{"formula": "Cu₃CoTi₄", "sg": "No. 99", "xc": "PBEsol", "density of states within about 0.2 eV of the Fermi level [states/eV per atom]": 0.796, "shear modulus (Hill average) [GPa]": 61.67, "Young's modulus (Hill average) [GPa]": 162.9, "elastic constant C11 [GPa]": 249.0, "elastic constant C12 [GPa]": 79.22, "elastic constant C13 [GPa]": 129.1}
{"formula": "InNi₂Pd", "sg": "No. 123", "xc": "HSE06", "remark": "doubtful: it relaxed to a cell whose proportions differ from the given one's by over 8%", "density of states within about 0.2 eV of the Fermi level [states/eV per atom]": 0.373, "spin polarisation near the Fermi level [%]": -20.63, "largest spin moment on one atom [μB]": 0.868}
{"formula": "CuNiGe", "sg": "No. 38", "xc": "AM05", "density of states within about 0.2 eV of the Fermi level [states/eV per atom]": 0.528}
{"formula": "Cu₃AsS₄", "sg": "No. 215", "case": "uniaxial strain ε = -2% along [110]", "xc": "LAK", "density of states within about 0.2 eV of the Fermi level [states/eV per atom]": 0.250}
{"formula": "PdAu", "sg": "No. 187", "xc": "LDA", "density of states within about 0.2 eV of the Fermi level [states/eV per atom]": 0.607, "mean Fermi velocity [10⁵ m/s]": 5.319}
{"formula": "Ta₃HfC₂N₂", "sg": "No. 156", "xc": "r2SCAN", "density of states within about 0.2 eV of the Fermi level [states/eV per atom]": 0.371}
{"formula": "α′-Ag3In", "sg": "Pm-3m", "case": "-1% uniaxial strain along [111]", "xc": "WC", "density of states within about 0.2 eV of the Fermi level [states/eV per atom]": 0.297, "mean Fermi velocity [10⁵ m/s]": 12.22}
{"formula": "SnAgHf₄N₂", "sg": "No. 187", "xc": "HSE06", "density of states within about 0.2 eV of the Fermi level [states/eV per atom]": 0.303}
{"formula": "Ag₃CdPt₆", "sg": "No. 6", "xc": "mBEEF", "density of states within about 0.2 eV of the Fermi level [states/eV per atom]": 0.605}
{"formula": "Al₆Ga₂Mn", "sg": "No. 189", "xc": "AM05", "density of states within about 0.2 eV of the Fermi level [states/eV per atom]": 0.344}
{"formula": "CuCrTe₄", "sg": "No. 10", "case": "-3% isotropic strain within the (100) plane", "xc": "HSEsol", "density of states within about 0.2 eV of the Fermi level [states/eV per atom]": 0.231, "spin polarisation near the Fermi level [%]": 7.40, "largest spin moment on one atom [μB]": 3.242, "energy relative to the unstrained cell [meV/atom]": 14.50, "mean in-plane stress, positive in tension [GPa]": -3.154}
{"formula": "SnGa₂Sr₃Si", "sg": "No. 44", "case": "shear strain of +1.5% between the [001] and [100] directions", "xc": "r2SCAN", "density of states within about 0.2 eV of the Fermi level [states/eV per atom]": 0.277, "energy relative to the unstrained cell [meV/atom]": 0.634, "shear stress [GPa]": 0.465}